## Zr2TiS6, neutral missing zirconium atom (V_Zr) in a sheet, 27-atom cell
DFT-HSE06 results
remark: doubtful
ionization energy: 7.07 eV

## (100) Na2BaSiSe4 surface (I-42m), 11.1 Å film
AM05 results
ionization energy: 5.37 eV

## (11-20) ordered ScP0.5As0.5 surface (R-3m), 3.8 Å film
SCAN+rVV10 results
ionization energy: 4.92 eV

## (11-20) KClF2 surface (R-3m), 13.0 Å film
r2SCAN+D3(BJ)-ATM results
ionization energy: 6.76 eV